LDA gives Sr-doped monoclinic ZrO2 (P21/c) with Sr on 9.38% of cation sites and charge-compensating vacancies on 4.69% of O sites (fully relaxed, single Zr29Sr3O61 SQS) an average low-frequency dielectric constant at constant strain of 19.2, a lowest principal static κ at fixed strain of 16.7, an intermediate principal value of the clamped static dielectric tensor of 19.9 and a highest principal static k value at fixed strain of 21.1.
RPA+rSE@PBEsol//r²SCAN+rVV10 predicts that EtOH adsorbed on α-cristobalite SiO2(101) with 4.9 single silanols per nm² (undissociated, 0.61 molecules/nm²) (remark: the same calculation in CCSD(T)-corrected RPA+rSE missed its lab check) has an electronic adsorption energy ΔE_ads, exothermic negative of -0.84 eV.
HSE06 at r²SCAN's lattice predicts that S on O's site next to interstitial H in β-Ga2O3 [C2/m] (charge +1, at a 3-fold site of O, C1 symmetry, local vibrational mode: the highest of 2, mainly a stretch of O-H) (remark: the structure may be metastable in r2SCAN; rough, as the stretch pulls hard on its neighbours) has a harmonic frequency ω of 3570 cm-1.
rev-vdW-DF2 predicts that Rh(CH3C(O)CHC(CH2)O)* → Rh* + CH3C(O)CHC(CH2)O* on Rh(111) has a transition-state Rh–O bond length for the bond being broken of 2.38 angstrom, an absolute value of the transition-state imaginary frequency, frozen slab of 40 cm-1, a net atomic Bader charges summed over the adsorbate in the transition state of -0.53 e and a ZPE(TS) − ZPE(reactant state) of -0.01 eV.
DD-PBE0 gives Cl_i in amorphous InGaZnO4 generated with a cooling rate of 270 K/ps (at a site hosting a chloride anion at q = -1, Cl coordinated to Zn (2.36 Å) and In (2.70 Å), E_F = E_C, ½Cl2 reference) (remark: a learned potential made the glass; not checked against measurements; one site in one model; includes a lasting rearrangement of the glass) an energy of formation for charge state -1 of -1.22 eV.
optB88-vdW//rev-vdW-DF2 predicts that the dissociation of adsorbed BF2 into adsorbed BF and F on Ir(111) (remark: the same calculation in rev-vdW-DF2 missed its lab check) has an E_TS − E_IS, with the adsorbed reactant as initial state of 1.01 eV.
LAK on r²SCAN geometries predicts that an In atom (with a share of the trapped electrons; neighbours O at 2.08, 2.10 and 2.20 Å; nearest metal Zn at 2.64 Å; 3.13 Å from the defect) at interstitial H (charge -1; as a hydroxyl; nearest metals Ga at 2.4 Å, Ga at 2.5 Å, In at 2.6 Å, Zn at 3.0 Å and In at 3.1 Å) in amorphous In-Ga-Zn-O (In:Ga:Zn = 5:1:3) (remark: such values missed their lab check, which had only other elements; a learned potential made the glass; it may ionize in a larger cell; metals trap two of the electrons, and in HSE06 such forms are almost never as stable as charge +1; includes a lasting rearrangement of the glass) has an indium-115 quadrupolar coupling C_Q of 250 MHz and an EFG asymmetry parameter η of 0.67.
r2SCAN predicts that a (11-22) slab of TaN [#187] (isostructural with WC, relaxed (1×1) slab 15.4 Å thick, cleaved at a 1.03 Å layer spacing, top and bottom each terminated with Ta and N, for N lying 1.10 Å deeper than the outermost atom) has an out-of-plane displacement Δz from the bulk site (positive outward) of -0.10 angstrom, an in-plane shift Δr_∥ from the bulk lattice site of 0.04 angstrom, a net Bader charge of -1.62 e and a nearest N–Ta separation of 2.134 angstrom.
DD-PBE0 on HSE06 geometries gives an interstitial tungsten atom (W_i) in wurtzite GaN [#186] (charge +3, spin 1/2, about Cs symmetry, nucleus: Ga with 4 N at 1.88 to 2.10 Å and 1 Ga at 2.49 Å, 3.75 Å from the atom with the most spin, mean of 2 alike) a ⁶⁹Ga quadrupole coupling constant of -47.0 MHz and a site spin magnetisation (Voronoi-cell integration) of 0.004 electrons.
HSE06 ΔSCF on r²SCAN geometries gives a nitrogen–oxygen defect pair (N_i–O_i) in 4H-SiC [#186] (4H polytype, charge +1, on the C site with 4 Si at 1.89 Å, atom: Si with 1 N at 1.63 Å, 1 O at 1.73 Å and 2 C at 1.78 Å, 1.6 Å from the defect) (remark: such values missed their lab check; the frozen core may make Si's shifts 10 to 20% too large) a Si 2p core-level shift relative to the same site in the perfect crystal of 0.94 eV and a Si 2p XPS chemical shift vs. the mean of all silicon sites in the defect-free crystal of 0.95 eV.
r²SCAN+rVV10 gives the reaction Si-N + HCl → Si-Cl + H-N of one molecule with one Si-N bond in hydrogenated amorphous silicon carbonitride (SiCN:H) with 39% H (modelled as Si36N22C28H54) (at one 1.77 Å bond picked for a low transition state, with the attacked Si bonded to 2 N and 2 C, and the leaving N to 1 H and 2 Si at angles of 116° and 118° to the bond) (remark: this method missed its lab check on reaction energies; the glass is a bond-switching model; the molecule falls apart with no barrier; the attacked bond doesn't fully break) a G(products) − G(reactants) at 25 °C with each gas at 1 bar of -0.27 eV, a G(products) − G(reactants) at 400 °C with each gas at 1 bar of 0.31 eV and a G(products) − G(reactants) at 900 °C with each gas at 1 bar of 1.08 eV.
rev-vdW-DF2 on r²SCAN+rVV10 geometries predicts that one Ne atom in non-crystalline Al2O3 (at the bottleneck of one simulation cell, within a ring of 6 Al and 6 O, centered 0.68 Å from the nearest atom of the unperturbed glass, shortest contact Ne···O 2.17 Å) (remark: not checked against measurements; a learned potential made the glass; bonds of the glass change) has a permeation barrier (highest point on the lowest-barrier path through the glass, relative to the free gas) of 3.48 eV and an E_a for diffusion (highest transition state on the easiest route through the glass vs. the most stable site) of 3.15 eV.
r2SCAN gives a silicon–oxygen defect pair (Si_Hf–O_i) in monoclinic HfO2 (charge 0, at a 4-fold site of O, C1 symmetry, local vibrational mode: the highest of 2, mainly a stretch of O-O) (remark: its lab check passed, but had no case like this) an isotopic shift in harmonic frequency when the defect's ¹⁶O is replaced by ¹⁸O of -25.2 cm-1 and a harmonic ¹⁶O → ¹⁸O isotope shift for an O atom 1.44 Å from the defect O atom of -28.6 cm-1.
transition-state theory on optB88-vdW//r²SCAN+rVV10 gives tricarbonyl(trimethylenemethane)ruthenium adsorbed on a full inhibitor layer of bis(dimethylamino)dimethylsilane (bound by SiMe2(NMe2)2 → SiC6H17N2* + ½ H2; 1.9 per nm²), less one molecule per cell, on bare Ru(0001) (1.57 nm² cell) (remark: not checked against measurements; with estimated vibrations) a k_B T² d ln k_des/dT for molecular desorption at 250 °C of 2.52 eV, a log10 k_des (k_des in s⁻¹) for desorption of the intact molecule at 150 °C of -11.8, a log10 k_des (k_des in s⁻¹) for desorption of the intact molecule at 250 °C of -6.1 and a log10 k_des (k_des in s⁻¹) for desorption of the intact molecule at 350 °C of -2.2.
PBEsol ΔSCF on r²SCAN+rVV10 geometries gives a C atom (bonded to H, O and 2 C) of intact adsorbed iPrOH on bare C54-TiSi2(001) (coverage 0.64 per nm²) (remark: not checked against measurements; the thin slab distorts; the surface is metastable, as it has a lower form) a core-level C 1s binding-energy shift (relative to C bonded to H, O and 2 C in gaseous iPrOH, after adding the adsorbate-free surface's work function) of -1.02 eV.
PBEsol + Landauer transport predicts that Ta at the Σ5 (310)[001] symmetric tilt grain boundary in fcc Cu (substituting for Cu, 4.95 solute atoms per nm²) (remark: the same calculation in r2SCAN missed its lab check on pure metals' clean boundaries; may not be converged) has a change in specific resistance relative to the clean grain boundary of 0.59 fΩ m², a resistance-area product of 0.741 fΩ m², a mean probability of electron backscattering at the interface of 46.0 % and a G/A (Landauer) of 0.6200 ×10¹⁵ S/m².